DFT results

## Ti4GaAlN2 in P-6m2, neutral Ti vacancy (site 1 of 2), 32-atom cell, from the pure elements
SevenNet-0 (machine-learned potential) results
E_form: 3.4 eV

## In5AsSb4 in R-3m, (11-20) surface, 4.2 Å film
rev-vdW-DF2 results
electronic density of states near the Fermi level (within about 0.2 eV): 0.280 states/eV per atom